First-principles data

| compound | space group | theory | result |
|---|---|---|---|
| HfIrGa | P-62m, hexagonal | r²SCAN | occupation n_5d per Hf atom 3.0; occupied Hf 5d band center relative to the Fermi level -2.95 eV; occupation n_5d per Ir atom 7.9; occupied Ir 5d band center relative to the Fermi level -3.26 eV; occupation n_4s per Ga atom 1.1; occupied Ga 4s band center relative to the Fermi level -7.28 eV |
| Sr2MgIr4Sn3 | P-4m2, tetragonal | r²SCAN | plasma frequency 3.49 eV; root-mean-square Fermi velocity 5.23 ×10⁵ m/s; resistivity–mean free path product (ρλ) 21.4 ×10⁻¹⁶ Ω m²; smallest principal plasma frequency 3.32 eV; Drude plasma energy (maximum over directions) 3.57 eV; product of resistivity and electron mean free path along the most favourable axis 20.0 ×10⁻¹⁶ Ω m² |